Calculated properties

- pristine p(2×2)-reconstructed Ge(100) with buckled dimers, Al atom (bonded to 3 C, and to 2 Ge of the surface) of intact adsorbed AlMe3, surface coverage 0.78 nm⁻²: r²SCAN ΔSCF on r²SCAN+rVV10 geometries (remark: not checked against measurements; at best metastable, as a reacted form is lower) aluminum 2p3/2 core-electron binding energy shift (ΔCEBE) from Al bonded to 3 C in an isolated Al(CH₃)₃ molecule -0.94 eV, initial-state Al 2p3/2 chemical shift relative to Al bonded to 3 C in gaseous trimethylaluminum (AlMe3) 1.64 eV, final-state term of the Al 2p3/2 CLS (total minus initial-state part) relative to Al bonded to 3 C in gaseous AlMe3 -2.58 eV
- gas-phase abstraction reaction of IrH(CO)₄ with NH₂ to give Ir(CO)₄ and NH₃: transition-state theory with Eckart tunneling on ωB97M-V//ωB97X-D3(BJ) (remark: not checked against measurements; overstated, as the saddle lies below the reactants; strong spin-orbit coupling is left out) common logarithm of the limiting high-pressure reaction probability per collision at 100 °C -4.0, common logarithm of the limiting high-pressure reaction probability per collision at 200 °C -3.9, common logarithm of the limiting high-pressure reaction probability per collision at 300 °C -3.9, common logarithm of the limiting high-pressure reaction probability per collision at 400 °C -3.8
- GaN(0001) with 75 % F coverage relative to top-layer Ga, reaction Ga(hfac)* + F* + Hhfac(g) → Ga(hfac)2* + HF(g) at a top Ga atom (originally bonded to 3 N and 3 F), in-plane supercell area: 1.40 nm2: ωB97M-V//r²SCAN+rVV10 (remark: not checked against measurements; a state may be metastable; crowded by its periodic images; the polar slab has an unscreened field) reaction energy of the ligand's uptake 2.21 eV
- diamond cubic Si, defect pair of a substitutional Pt atom and a substitutional Sn atom, net charge 0 e: DFT (r2SCAN) (remark: such values missed their lab check; the ground state's spin is unsure; one k-point can split like atoms by about 0.3 eV; the frozen core may make Si's shifts 10 to 20% too large) initial-state chemical shift of the Si 2p binding energy with respect to the defect-free host, averaged over 2 atoms located 4.0 Å from the center of the defect -0.13 eV, average initial-state Si 2p core-level shift (CLS, binding-energy scale) from pristine bulk for 2 atoms in the shell 4.1 Å from the defect center, lower in value of the shell's 2 environments -0.15 eV, Si 2p BE shift vs. defect-free bulk in the initial-state approximation (single atom 4.1 Å from the defect centre, higher-valued of 2 environments at this distance) -0.02 eV, initial-state Si 2p ΔBE referenced to the defect-free host (1 atom, distance to defect center 4.6 Å, algebraic minimum over 2 nonequivalent sites at that distance) -0.07 eV, Si 2p BE shift vs. defect-free bulk in the initial-state approximation (single atom 4.6 Å from the defect centre, higher-valued of 2 environments at this distance) 0.02 eV, initial-state Si 2p core-level binding energy shift relative to the pristine crystal for an atom 4.7 Å from the defect center 0.03 eV
- polar orthorhombic HfO₂ (Pca2₁), defect pair of an O self-interstitial and an O self-interstitial, charge +1, spin 1/2, about C1 symmetry, nucleus: O with 1 O at 1.43 Å and 3 Hf at 2.08 to 2.73 Å, part of the defect, 3.19 Å from the atom with the most spin: DD-PBE0 on HSE06 geometries (remark: this charge is never the stable one; the electron may be partly the host's own) Fermi contact hyperfine coupling a_iso of ¹⁷O -4.05 MHz, axial component of the ¹⁷O hyperfine tensor, (A∥ − A_iso)/2 -6.25 MHz, e²qQ/h for ¹⁷O -17.2 MHz, Voronoi spin population of the atom 0.032 electrons
- β-Si₃N₄(0001) surface terminated with 6.0 NH₂ and 6.0 NH per nm², band of the symmetric N-H stretch of NH2 bonded to Hf (the higher in wavenumber of 2 such; one mode per cell) at the reacting site after the step N-HfCl2(NH2)* + NH3 → N-HfCl(NH2)2* + HCl (earlier: HfCl4 binds at N-H and loses Cl as HCl, then NH3 replaces the grafted group's Cl with NH2, releasing HCl), slab model with a cell area of 1.5 nm²: DFT-PBEsol (remark: the product may have lower forms) mean bond length ⟨r⟩ of the stretching bonds 1.023 Å
- zinc-blende GaAs (F-43m), O on As's site next to interstitial H, net spin 1 μB at charge +1 and 0 μB at charge 0, in a metastable form at charge 0: HISS (remark: one charge is never the lowest (negative U); it has rearranged away from the named sites; such values missed their lab check) Franck–Condon relaxation energy in charge state 0 after a vertical transition from charge state +1 0.59 eV
- N-vacancy defect near the interface of an amorphous Al₂O₃ film on amorphous Si₃N₄, 1.8 Å deep in the a-Si₃N₄ layer measured from interface 2, bonded to 3 Si: hybrid DFT (HSE06) (remark: one site in one model; the glass itself may hold the carrier; this method missed its lab check; includes rebonding) mass-weighted structural difference between the equilibrium geometries in charge states +3 and +1 6.7 amu^½ Å
- wurtzite OZn (P6₃mc), Mn-on-Zn substitution, neutral defect with 5 unpaired electrons: DFT (r2SCAN) Mn–O interatomic distance (3 closest O neighbours) 2.03 Å, Mn–O stretching force constant for the 3 nearest O neighbors 6.3 eV/Å², interatomic distance r(Mn–O) to the 4th closest O atom 2.04 Å, Mn–O stretching force constant for the 4th nearest O atom 5.7 eV/Å²
- initially bare cubic TaN(100), after replacing 2.6 N per nm² by 3 F each, removal of one surface atom as TaF5(g), in-plane supercell area: 0.77 nm2: rev-vdW-DF2//r²SCAN+rVV10 (remark: not checked against measurements; an upper bound; r2SCAN+rVV10's magnetism here may be an artefact; the starting surface has a lower form) E_removal (easiest site found, any ligands from the surface) 3.29 eV
- surface reaction cyclo[C(CH₃)(SiCl₂)CHCHCHCH]* → (MeCp)* + SiCl₂* over Si-terminated HfSi(210), axis setting b < c < a: harmonic transition-state theory on rev-vdW-DF2 (remark: this method missed its lab check on barriers) decadic logarithm of the forward rate coefficient in s⁻¹ at 200 °C 9.6, decadic logarithm of the forward rate coefficient in s⁻¹ at 300 °C 10.5, decadic logarithm of the forward rate coefficient in s⁻¹ at 400 °C 11.1, log10 k_b (s⁻¹ per site, unit coverages) at 300 °C 4.3
- baddeleyite (O₂Zr), defect pair of a Ca-on-Zr substitution and a Cl-on-O substitution, charge 0, spin 1/2, on the O site with 3 Zr at a mean 2.09 Å, about C1 symmetry, nucleus: O with 3 Zr at 2.06 to 2.18 Å, 2.44 Å from the atom with the most spin: hybrid DFT (HSE06) (remark: this charge is never the stable one; the sign means little, as η is near 1) e²qQ/h for ¹⁷O -1.43 MHz, quadrupole asymmetry parameter 0.93
- Se-substituted polar orthorhombic Hf₀.₅Zr₀.₅O₂ (Pca2_1) with Se on 1.56% of the anion sites, unstressed, one Hf₁₆Zr₁₆O₆₃Se SQS, uniform polarization inversion, polar → tetragonal → reversed polar: r²SCAN+rVV10 (remark: this method missed its lab check; the tetragonal structure is distorted; real films switch at far lower fields) intrinsic coercive field for forward switching, from the steepest slope of the energy path 15.4 MV/cm, intrinsic E_c from the steepest slope of the path (backward) 13.6 MV/cm
- a Si dangling bond (backed by two Si and one O) near the interface of HfSiO4 on Si(001), 0.7 Å into the Si from interface 1, the upper (001) face of Si against HfSiO4, total charge 0, reaction: Si-H → bare Si + H in a nearby bond: hybrid DFT (HSE06) (remark: one path at one site in one model; this method missed its lab check) forward reaction barrier 2.89 eV, E_TS − E_FS 0.84 eV, total-energy change from initial to final state 2.05 eV
- amorphous multicomponent oxide with In, Ga and Zn cations in a mole ratio of 1:1:4, O atom (bonded to 1 In, 1 Ga and 2 Zn; 3.27 Å from the defect) at an O vacancy with one H 3.4 Å away (charge -1; as H on metal; the missing O was bonded to 1 Ga and 2 Zn; the metals nearest to the vacant site are Zn at 1.6 Å, Zn at 1.7 Å, Zn at 2.1 Å, Zn at 2.2 Å and Zn at 3.3 Å): DFT (r2SCAN) (remark: not checked against measurements; a learned potential made the glass; it may ionize in a larger cell; metals trap two of the electrons, and in HSE06 such forms are almost never as stable as charge +1; includes a lasting rearrangement of the glass; without the cell's charged background, about 0.2 eV higher per unit of positive charge; with the core hole its sign may differ) O 1s binding energy shift without final-state effects, relative to the O average in the defect-free film 0.40 eV, initial-state oxygen 1s core-electron binding energy minus that of the same atom without the defect -0.34 eV
- amorphous Ga-Zn oxide (Ga:Zn = 1:1), O atom (neighbours Ga at 1.80 Å (which has 4 O), Zn at 1.88 Å (4 O), Zn at 2.03 Å (4 O)), defect-free, quenched sample 2, 1 eV broadening, energy scale calibrated to ZnO's measured peak: LAK with a full core hole on r²SCAN geometries (remark: not checked against measurements; a learned potential made the glass) σ_peak (O K-edge absorption, 1st of 3 peaks) 0.81 Mb, O K-edge absorption cross section at the 2nd of 3 peaks 1.13 Mb, photoabsorption cross-section σ at the 3rd of 3 O K-edge peaks 0.41 Mb
- beta-Ga2O3 (C2/m), Mo on Ga's site, charge 0, spin 3/2, on the Ga site with 6 O at a mean 2.00 Å, about Cs symmetry, nucleus: Ga with 4 O at 1.83 to 1.87 Å, 3.43 Å from the atom with the most spin, mean of 2 alike: DD-PBE0 on HSE06 geometries e²qQ/h for ⁶⁹Ga 15.1 MHz, Voronoi spin population of the atom 0.003 electrons
- ZnF₂(110), ligand transfer F* + SnCl4 → Cl* + SnFCl3, which hands Cl to a top Zn atom (originally bonded to 5 F), in-plane supercell area: 1.65 nm2: RPBE//r²SCAN+rVV10 (remark: r2SCAN+rVV10 missed its lab check on barriers; a higher saddle may lie on the way; the product has a lower form) max_(i<j) (E_j − E_i) along the reaction path, including desorption 0.68 eV
- ligand-transfer intermediate in the gas-phase reaction CoCl₂ + AlI₃ → CoClI + AlClI₂, quartet, with both the old and the new bonds: ωB97X-D3(BJ) entropy relative to the separated reactants at 298 K and 1 bar -155.0 J/(mol K), Co–I distance for the extra bond between the two reactants 2.69 Å, Co–I Mayer BO (additional inter-reactant bond) 0.55, overall charge on the first reactant's atoms by Hirshfeld (stockholder) partitioning -0.14 e, fragment spin population of reactant 1 2.84
- near-interface N vacancy in Si₃N₄/Si(111), 1.2 Å deep in the a-Si₃N₄ layer measured from interface 1, bonded to 3 Si: hybrid DFT (HSE06) (remark: one site in one model; one charge is only metastable; the defect moves or rebonds away from this site; this method missed its lab check) thermodynamic transition level ε(+1/0) relative to the Si valence band maximum 1.73 eV, CTL (+1/0) depth below the Si CBM -0.60 eV, E_t − E_v (+1/0), a-Si₃N₄ 3.22 eV, trap depth below the conduction band of amorphous Si₃N₄, +1/0 transition 1.23 eV
- single ruthenium adatom at a close-packed step of Pd(100): r²SCAN+rVV10 (remark: this method missed its lab check on barriers; the adatom is metastable, as it's lower once it enters or rearranges the surface; the slab's magnetism may be an artefact) terrace hopping barrier, upper terrace 1.150 eV, activation energy for adatom hopping along the foot of the step 0.693 eV, E_hop for descent over the step (from the upper edge) 1.485 eV, ΔE_ES for the hopping mechanism, E_TS(descent) − E_TS(terrace) 0.484 eV, step-edge exchange barrier for downward transport, referenced to the adatom at the upper edge 0.490 eV, Ehrlich-Schwoebel (ES) barrier, exchange mechanism, as descent saddle minus terrace saddle -0.511 eV
- amorphous multicomponent oxide with In, Ga and Zn cations in a mole ratio of 4:1:1, In atom (bonded to 6 O; 2.69 Å from the defect) at interstitial H (charge +1; as a hydroxyl; nearest metals Ga at 2.3 Å, Ga at 2.6 Å, In at 2.7 Å, Zn at 3.2 Å and In at 3.2 Å): HSE06 on r²SCAN geometries (remark: such values missed their lab check, which had only other elements; a learned potential made the glass) ¹¹⁵In NMR quadrupolar coupling parameter C_Q 131 MHz
- amorphous multicomponent oxide with In, Ga and Zn cations in a mole ratio of 3:2:1, O atom (bonded to 1 In and 2 Ga; 2.93 Å from the defect) at an O vacancy (charge 0; the missing O was bonded to 1 In and 2 Ga; nearest metals Ga at 1.5 Å, Ga at 1.7 Å, In at 2.7 Å, Ga at 3.3 Å and Zn at 3.6 Å): HSE06 on r²SCAN geometries (remark: such values missed their lab check; a learned potential made the glass) ¹⁷O C_Q 6.23 MHz
- gaseous MnCp(CO)(PF3), name: carbonyl(cyclopentadienyl)(trifluorophosphine)manganese: B2GP-PLYP-D3(BJ)//ωB97X-D3(BJ) (remark: not checked against measurements; a ground state's spin is unsure; spin-contaminated) vertical IE 7.30 eV, first adiabatic ionization energy 7.02 eV, VEA 0.77 eV, adiabatic electron affinity EA_ad 1.45 eV
- SiO₂ (amorphous, surface OH: 4.1 nm⁻²), loss peak (mostly the bend of OH bonded to Si) in the infrared difference spectrum (after less before, reacting groups only, field normal to the surface, 20 cm-1 line width) of the step O-SiHCl2* + H2O → O-SiHCl(OH)* + HCl (earlier: SiHCl3 binds at O-H and loses Cl as HCl), slab model with a cell area of 1.5 nm²: r²SCAN+rVV10 (remark: not checked against measurements; one small patch, and a learned potential made the glass; the product may have lower forms) IR intensity loss per cell (equivalent single line of the same peak height) 96 km/mol
- hydrogen interstitial (H_i) in a-In-Ga-Sn-O with In:Ga:Sn = 4:1:1, 155-atom cell, configuration 3: HSE06 (relaxed in HSE06) + transition-state theory with r²SCAN prefactors (remark: a learned potential made the glass; the activation energy is too high, to judge by measurements on In-Ga-Zn oxides; the highest saddle's energy is only estimated) log D (base 10, D in cm²/s) for the +1 charge state at 100 °C -18.8, log D (base 10, D in cm²/s) for the +1 charge state at 200 °C -15.1, log D (base 10, D in cm²/s) for the +1 charge state at 300 °C -12.7, log D (base 10, D in cm²/s) for the +1 charge state at 400 °C -11.0
- Mn diffusion along the Cu(111)/O-terminated α-Al₂O₃(0001) coincidence interface, 13:4 lattice match, 13.9° rotation, strains of -4.2% and -4.2% in Al₂O₃: DFT-PBEsol (remark: the same calculation in r2SCAN missed its lab check; an idealized interface) energy of Mn in the substitutional position above its ground-state configuration there 0.00 eV
- non-crystalline In-Ga oxide of metal composition In:Ga = 1:5, Ga atom (neighbours O at 1.93, 1.93, 1.95, 1.97 and 2.25 Å; H at 1.89 Å; nearest metal Ga at 2.97 Å; 1.89 Å from the defect) at interstitial H (charge -1; as H on metal; nearest metals Ga at 1.9 Å, In at 1.9 Å, Ga at 3.0 Å, Ga at 3.2 Å and Ga at 3.5 Å): LAK on r²SCAN geometries (remark: such values missed their lab check; a learned potential made the glass; usually not the lowest form at this charge) ⁷¹Ga quadrupole coupling C_Q (eQV_zz/h) -10.7 MHz, η (EFG) 0.18
- CoTi (Pm3̄m), C at a vacancy trap on the Ti sublattice, C surrounded by 2 Co and 4 Ti, one Co atom transferred from the Co to the Ti sublattice: DFT (r2SCAN) (remark: not checked against measurements; run without spin, though r2SCAN and PBEsol would make the crystal ferromagnetic; the whole cell distorts, so it may depend much on the cell's size; the whole cell distorts around the lone vacancy, so it may depend much on the cell's size; a site further from the vacancy may bind it more; the lone vacancy reconstructs, with one Co atom moved from its own site to a site of Ti) E_b of interstitial C to the vacancy (no ZPE, E_b > 0 for attraction) -0.17 eV, ZPE-corrected binding energy of interstitial carbon to the vacancy (positive for attraction) -0.17 eV
- cubic In₂O₃, defect pair of a Mo-on-In substitution and a missing In atom, at In sites with 6 O neighbors (average 2.18 Å) and 6 O neighbors (average 2.19 Å), spin moment 1 μB in the +1 charge state and 0 μB in the 0 charge state: hybrid DFT (HSE06) (remark: one charge is never the lowest (negative U); the carrier changes its orbital on the way; such barriers missed their lab check, and real ones can be far lower) classical barrier for electron capture at charge state +1 (configuration-coordinate diagram) 0.04 eV, nonradiative electron capture barrier in the Marcus approximation, charge state +1 before capture 0.06 eV
- Ta segregated at the Σ9 (114)[11̄0] symmetric tilt grain boundary in fcc Ir, 1 solute atom per 1.25 nm²: DFT (r2SCAN) (remark: this method missed its lab check) segregation energy at the preferred site with respect to the substitutional position in bulk Ir (negative = exothermic) -0.58 eV
- galena (PbS) (Fm-3m), Co on Pb's site: r²SCAN+rVV10 Bader charge of the Co atom in charge state 0 0.96 e, Bader charge of the Co atom in charge state -1 0.62 e